- tetragonal RhCoZrMg [P4mm]: DFT (r2SCAN) n(Zr 4d) per atom summed over filled states 3.1, occupied Zr 4d band centre relative to EF -2.69 eV, n(Co 3d) per atom summed over filled states 7.9, occupied Co 3d band centre relative to EF -1.94 eV, n(Rh 4d) per atom summed over filled states 8.5, occupied Rh 4d band centre relative to EF -2.73 eV
- tetragonal In2Ir4BaGe4 [I-42m]: DFT (r2SCAN) n(In 5p) per atom summed over filled states 1.9, indium 5p band centre (filled states only, valence band top at zero) -3.83 eV, n(Ge 4s) per atom summed over filled states 1.5, germanium 4s band centre (filled states only, valence band top at zero) -8.92 eV, n(Ge 4p) per atom summed over filled states 2.8, germanium 4p band centre (filled states only, valence band top at zero) -3.62 eV
- tetragonal Al2MnCr2Mo [P4mm]: DFT (r2SCAN) n(Mo 4d) per atom summed over filled states 5.5, occupied Mo 4d band centre relative to EF -2.45 eV, n(Cr 3d) per atom summed over filled states 5.1, occupied Cr 3d band centre relative to EF -2.47 eV, n(Mn 3d) per atom summed over filled states 5.8, occupied Mn 3d band centre relative to EF -2.49 eV
- FeIn2PuO8 [Cmmm]: r²SCAN+U n(Fe 3d) per atom summed over filled states 5.6, iron 3d band centre (filled states only, valence band top at zero) -5.61 eV, n(In 5s) per atom summed over filled states 0.5, indium 5s band centre (filled states only, valence band top at zero) -4.98 eV, n(In 5p) per atom summed over filled states 0.6, indium 5p band centre (filled states only, valence band top at zero) -3.32 eV
- orthorhombic InNiMg [Pnma]: DFT (r2SCAN) n(Ni 3d) per atom summed over filled states 9.0, occupied Ni 3d band centre relative to EF -1.66 eV, n(In 5s) per atom summed over filled states 1.5, occupied In 5s band centre relative to EF -5.75 eV, n(In 5p) per atom summed over filled states 2.8, occupied In 5p band centre relative to EF -2.52 eV
- orthorhombic Ga2PdSc [Cmcm]: DFT (r2SCAN) n(Ga 4p) per atom summed over filled states 2.4, occupied Ga 4p band centre relative to EF -3.15 eV
- CrCo3As4 [Pm]: DFT (r2SCAN) n(Cr 3d) per atom summed over filled states 5.1, occupied Cr 3d band centre relative to EF -2.38 eV, n(Co 3d) per atom summed over filled states 7.9, occupied Co 3d band centre relative to EF -2.05 eV, n(As 4s) per atom summed over filled states 1.7, occupied As 4s band centre relative to EF -11.84 eV
- rhombohedral Co4Li3O8 [R-3m]: r²SCAN+U n(Co 3d) per atom summed over filled states 7.1, cobalt 3d band centre (filled states only, valence band top at zero) -2.41 eV, n(O 2p) per atom summed over filled states 5.0, oxygen 2p band centre (filled states only, valence band top at zero) -3.27 eV
- Li2ZnSnO4 [Pc]: DFT (r2SCAN) n(Zn 3d) per atom summed over filled states 10, zinc 3d band centre (filled states only, valence band top at zero) -3.86 eV, n(Sn 5s) per atom summed over filled states 0.7, tin 5s band centre (filled states only, valence band top at zero) -5.69 eV, n(Sn 5p) per atom summed over filled states 1.0, tin 5p band centre (filled states only, valence band top at zero) -3.13 eV
- orthorhombic AlIn2N3 [Cmc2_1]: DFT (r2SCAN) n(In 5s) per atom summed over filled states 0.8, indium 5s band centre (filled states only, valence band top at zero) -5.36 eV, n(In 5p) per atom summed over filled states 1.0, indium 5p band centre (filled states only, valence band top at zero) -2.85 eV, n(Al 3p) per atom summed over filled states 0.9, aluminum 3p band centre (filled states only, valence band top at zero) -3.49 eV
- CoIr2Ga4 [R-3m]: DFT (r2SCAN) n(Ga 4p) per atom summed over filled states 2.1, occupied Ga 4p band centre relative to EF -4.42 eV
- monoclinic phosphoric acid [P2_1/c]: r²SCAN+rVV10 n(H 1s) per atom summed over filled states 0.4, hydrogen 1s band centre (filled states only, valence band top at zero) -7.22 eV, n(P 3p) per atom summed over filled states 1.1, phosphorus 3p band centre (filled states only, valence band top at zero) -5.27 eV, n(O 2p) per atom summed over filled states 5.0, oxygen 2p band centre (filled states only, valence band top at zero) -2.86 eV